Calculated properties

formula & symmetry & system & method & remark & result \\
\hline
gas-phase ligand exchange Cu(iPr-amd) + BH3 → CuH + BH2N(C(CH3)(NCH(CH3)2))(CH(CH3)2) & - & iPr-amd: N,N'-diisopropylacetamidinate & transition-state theory with Eckart tunneling on ωB97M-V//ωB97X-D3(BJ) & not checked against measurements; in ωB97M-V at 300 °C it's limited by collisions, so only an upper bound; overstated, as the saddle lies below the reactants; the pair may be trapped as a complex & log10 of the fraction of collisions leading to reaction at 100 °C (high-pressure limit) 0.0; log10 of the fraction of collisions leading to reaction at 200 °C (high-pressure limit) 0.0; log10 of the fraction of collisions leading to reaction at 300 °C (high-pressure limit) 0.0; log10 of the fraction of collisions leading to reaction at 400 °C (high-pressure limit) 0.0 \\
InGaZnO₄ quenched into the amorphous state at 270 K ps⁻¹ & - & H atom (of a hydroxyl; nearest O at 0.968 and 2.54 Å; its O has Zn at 2.01 Å (which has 4 O), Zn at 2.06 Å (4 O), In at 2.34 Å (6 O)) at interstitial H (charge -1; as a hydroxyl; nearest metals Zn at 2.6 Å, Zn at 2.7 Å, Zn at 2.8 Å, In at 2.9 Å and In at 3.3 Å) & HSE06 on r2SCAN geometries & such values missed their lab check, which had only other elements; a learned potential made the glass; metals trap two of the electrons, and in HSE06 such forms are almost never as stable as charge +1; includes a lasting rearrangement of the glass & C_Q(²H) 0.293 MHz; η_Q 0.04 \\
fcc Cu symmetric tilt Σ5 (310)/[001] GB with O solute & - & one solute per 0.81 nm² of boundary area & RPBE & the same calculation in r2SCAN missed its lab check & E_seg at the most stable segregation site, relative to an interstitial site in bulk Cu (negative if bound) -0.88 eV \\
gas-phase ion-pair formation e⁻ + Ta(NtBu)Br2 → TaBr2⁻ + NtBu⁺ (rearranged) + e⁻ & - & - & r2SCAN-D4//ωB97X-D3(BJ) & not checked against measurements; a ground state's spin is unsure & thermochemical threshold at 0 K 10.63 eV \\
gaseous BiMe3 & - & name: trimethylbismuth & ωB97M-V without VV10//ωB97X-D3(BJ) & not checked against measurements & isotropic static electronic polarizability 13.6 Å^3 \\
ScCo2Si2 & I4/mmm & (100) top surface, current in that plane and perpendicular to [010], single crystal with fully diffuse surfaces & r2SCAN + a Boltzmann size-effect model & not checked against measurements; its bulk resistivity comes from a calculation that missed its lab check & line resistivity at 295 K (5 nm CD, aspect ratio 1) 25.2 micro-ohm cm; line resistivity at 295 K (10 nm CD, aspect ratio 1) 17.0 micro-ohm cm; line resistivity at 295 K (20 nm CD, aspect ratio 1) 12.9 micro-ohm cm \\
Mg₃Ba₂Si₄ & C2/m & r2SCAN-optimized geometry with lattice parameters b < a < c & LAK & - & ρ·λ (constant-MFP model, with ρ taken as 3/Tr σ) 110 ×10⁻¹⁶ Ω m² \\
isolated Ni atom on substrate-free 1T-HfS₂ single layer with a cross-layer S vacancy pair on nearest-neighbour top and bottom sites & - & adsorption site, 46-atom periodic sheet & HSE06+rVV10 on r2SCAN+rVV10 geometries & the spin state depends on the k-mesh & highest occupied level relative to vacuum on the atom side -5.11 eV; LUMO energy relative to the vacuum level on the atom's side -4.83 eV \\
antipolar orthorhombic (Pbca) Hf₀.₅Zr₀.₅O₂ doped with 3.12 cat.% Mg, charge-compensated by oxygen vacancies on 1.56% of the O sites & - & lattice-matched to the polar phase's (111) plane under 0% biaxial strain, own minimum-energy orientation, cation disorder from a single Zr₁₆Hf₁₅MgO₆₃ SQS & r2SCAN+rVV10 & - & crystal volume per cation-sublattice site 33.43 Å^3; mean biaxial stress (tension positive) 1.5 GPa \\
aqueous half-reaction [CrO2(OH)2] + 2 H2O + 3 H⁺ + 3 e⁻ ⇌ [Cr(OH)3(H2O)3] & - & - & PBE0-D3(BJ)/SMD//B3LYP-D4 with 12 explicit outer waters & the method's mean absolute error on like measurements is 0.19 V; a species often fell apart among outer waters & E° vs SHE 1.40 V \\
3-layer stack of BN in Ab Bc Ca stacking & - & anion positions in capital letters, lowest atomic plane first & r2SCAN+rVV10 & not checked against measurements & VB edge position at K relative to E_vac on the upper side -5.854 eV; layer 1 contribution to the VBM (layers counted from the bottom) 100 %; layer 2 contribution to the VBM (layers counted from the bottom) 0.00 %; layer 3 contribution to the VBM (layers counted from the bottom) 0.00 %; CB edge position (M point) vs. top vacuum level -1.000 eV; proportion of the conduction-band-edge state localised in layer 1 from the bottom 15 % \\
bare (101)-oriented anatase TiO₂ substrate & - & ordered monolayer of the phosphonic acid C8H19O3P (R-PO(OH)2 → RPO3H* + H*, R = octyl, H* on a surface anion) & optB88-vdW on rev-vdW-DF2 geometries & this kind of calculation missed its lab check; at one density or more, protons moved, so the layer isn't quite the equation's product & coverage Γ of lowest E per molecule (tested at 2.58, 3.45 and 5.17) 2.58 molecules/nm² \\